At the hybrid DFT (HSE06) level, Sc substitutional at the Se site of freestanding single-layer 2H-WSe₂ (remark: such sites, shapes and spins missed their lab check) shows a d(Sc–W) to the nearest neighbour at q = +1 of 2.83 Å, an atomic charge of Sc by Bader partitioning, total charge +1 of 1.45 e, a N_↑ − N_↓ (q = 0) of 1 μB, a d(Sc–W) to the nearest neighbour at q = 0 of 2.71 Å, an atomic charge of Sc by Bader partitioning, total charge 0 of 1.42 e and a N_↑ − N_↓ (q = -1) of 0.0 μB.